Calculated properties

[DFT-r2SCAN] a-GaZnO (Ga:Zn = 5:1), O atom (bonded to 1 Ga and 3 Zn at 1.86 to 2.14 Å), quenched sample no. 2, free of defects (remark: such values missed their lab check; a learned potential made the glass): quadrupole coupling C_Q of ¹⁷O = 2.48 MHz, field-gradient asymmetry η = 0.69
[r2SCAN+rVV10] free-standing rock-salt (Fm-3m) MgO(100) slab with 8 cation layers, 2×2 cell, with 1 × (O replaced by 2 F) on each face per 35 Å² cell (remark: not checked against measurements; the k-mesh can miss a band edge): electron affinity (from the bulk band edge, mean of both faces) = 1.28 eV
[RPBE//rev-vdW-DF2] the reaction cyclo[C(C)CHCHCHCH]* → cyclo[C(C)CCHCHCH]* + H* on Ir(211): activation barrier from the adsorbed reactant = 0.92 eV
[rev-vdW-DF2//r2SCAN+rVV10] dried amorphous SiO2, with strained, exposed Si and 1.4 free OH per nm², reaction O-H* + HfCl4 → O-HfCl3* + HCl at a full inhibitor layer of butanethiol (bound by BuSH → C4H9S* + H*; 0.7 per nm²), 1.45 nm² cell (remark: not checked against measurements; one patch of a glass that a learned potential made; the slab has a lower form): transition-state energy (relative to the separated reactants) = -0.15 eV, activation barrier (from the adsorbed state) = 0.65 eV, shift of the transition-state energy by the inhibitor (inhibited less uninhibited surface, each at its best site) = 0.06 eV, reaction energy (from the separated reactants to the adsorbed products) = -0.26 eV, reaction energy (from the separated reactants to the separated products) = -0.07 eV
[r2SCAN+rVV10 on rev-vdW-DF2 geometries] clean molybdenum (110) surface, ordered monolayer of the phosphonic acid C6H7O3P (R-PO(OH)2 → RPO3H* + ½ H2, R = phenyl), areal density 4.77 nm⁻², 2-molecule supercell (remark: not checked against measurements): reaction energy per molecule (from the uncoated surface and the gas, negative if favourable) = -3.46 eV, work function of the uncoated surface = 4.76 eV
[rev-vdW-DF2//r2SCAN+rVV10] pristine Cu(111), reaction Ru(EtCp)2 → C14H17Ru* + H* (by C-H scission; Ru(EtCp)2 = bis(ethylcyclopentadienyl)ruthenium) at a full inhibitor layer of hexanethiol (bound by HexSH → C6H13S* + ½ H2; 6.1 per nm²), less one molecule per cell,, surface cell area 1.48 nm² (remark: not checked against measurements; the inhibitors move aside, over an unknown barrier): reaction energy (from the separated reactants to the adsorbed products) = 2.42 eV
[DD-r2SCAN] HfO4Zr (Pc, monoclinic), magnesium substituting for hafnium, M_tot = 1 μ_B at q = +1, M_tot = 0 μ_B at q = 0, metastable state at q = 0 (remark: the same atoms are lower as another defect; such values missed their lab check): effective phonon energy (charge +1, along the +1/0 configuration coordinate) = 34 meV, relaxation energy (charge 0, from the geometry of charge +1) = 1.57 eV, Huang Rhys factor (charge 0, from the geometry of charge +1) = 37, effective phonon energy (charge 0, along the +1/0 configuration coordinate) = 38 meV, emission width at 0 K (electron capture at charge +1) = 0.62 eV
[DFT-HSE06] monoclinic O2Zr (P2_1/c, monoclinic), tin substituting for zirconium, charge +1, spin 1/2, about C1 symmetry, nucleus: O with 3 Zr at 2.04 to 2.18 Å, 2.87 Å from the atom with the most spin: principal ¹⁷O hyperfine value (smallest in size) = 0.97 MHz, principal ¹⁷O hyperfine value (middle in size) = 1.35 MHz, principal ¹⁷O hyperfine value (largest in size) = -19.0 MHz, core-polarization part of the isotropic ¹⁷O hyperfine coupling = 5.64 MHz
[LAK on r2SCAN geometries] In-Ga-Zn oxide (amorphous, 1:3:6 metal atomic ratio), O atom (bonded to 1 Ga and 3 Zn at 1.89 to 2.13 Å), quenched sample no. 2, free of defects (remark: such values missed their lab check; a learned potential made the glass): quadrupole coupling C_Q of ¹⁷O = 2.13 MHz
[scalar-relativistic ωB97M-V] isolated system of one neutral strontium atom and one neutral barium atom, lowest-lying state found, measured from the free-atom dissociation limit (remark: not checked against measurements): interaction energy (1.4 Å apart) = 69.76 eV, interaction energy (1.5 Å apart) = 50.14 eV, interaction energy (1.6 Å apart) = 36.63 eV, interaction energy (1.8 Å apart) = 19.81 eV, interaction energy (2 Å apart) = 10.87 eV, interaction energy (2.2 Å apart) = 6.140 eV
[ωB97X-D3(BJ)] gaseous SbO2Br⁺, doublet, cation of: bromodioxoantimony: shortest Sb-O distance (center to ligand) = 1.765 Å, longest Sb-O distance (center to ligand) = 1.919 Å, Sb-Br distance = 2.352 Å, smallest Br-Sb-O angle = 103 degrees, largest Br-Sb-O angle = 134 degrees, O-Sb-O angle = 123 degrees
[CCSD(T)//PBE0-D3(BJ)] gas-phase reaction cyclo[CH2CH2CH2CHCH] → CpH + H2 (remark: not checked against measurements): reaction enthalpy at 298 K = 100.3 kJ/mol
[DFT-r2SCAN] 7 atomic layers of N-terminated rocksalt TaN(111) between CsCl-type NiAl(110) leads, films in order from the bottom, supercell of 8/11/8 surface cells, strained ≤ 2.4% to match, close-packed rows of each film at 8° then 8° to those of the film below (remark: an idealized interface; a lower structure may exist): net Bader charge per area of the lower NiAl = 6.3 e/nm², net Bader charge per area of the TaN = -12.4 e/nm², net Bader charge per area of the upper NiAl = 6.1 e/nm²
[r2SCAN ΔSCF] amorphous-phase In2O3, In atom (neighbours O at 2.04, 2.06, 2.12, 2.19 and 2.43 Å; nearest metal In at 3.13 Å; 2.64 Å from the defect) at an O vacancy (charge +2; the missing O was bonded to 4 In; nearest metals In at 2.5 Å, In at 2.6 Å, In at 2.6 Å, In at 2.8 Å and In at 3.3 Å) (remark: not checked against measurements; a learned potential made the glass; without the cell's charged background, about 0.2 eV higher per unit of positive charge): core-level In 3d binding-energy shift (relative to its element's mean in the defect-free film) = 0.45 eV
[DFT-HSE06] Mg-V co-doped wurtzite AlN with 25% Mg and 12.5% V on the cation sites, unstressed single-domain crystal, disorder represented by a single Al30Mg12V6N48 quasirandom cell (remark: not checked against measurements): piezoelectric constant e33 = 1.60 C/m², piezoelectric constant e31 = -0.50 C/m², piezoelectric constant e15 = -0.19 C/m², piezoelectric constant e31,f of a clamped film = -1.20 C/m²
[LAK on r2SCAN geometries] amorphous InGaZnO4 with a low mass density of 4.75 g cm⁻³, O atom (bonded to 4 In; 2.57 Å from the defect) at an O vacancy holding two H (charge +2; as one H on metal and a hydroxyl; the missing O was bonded to 2 In and 1 Ga; nearest metals Ga at 1.7 Å, In at 2.0 Å, In at 2.3 Å, In at 3.6 Å and Zn at 4.6 Å) (remark: such values missed their lab check; a learned potential made the glass): quadrupole coupling C_Q of ¹⁷O = 2.20 MHz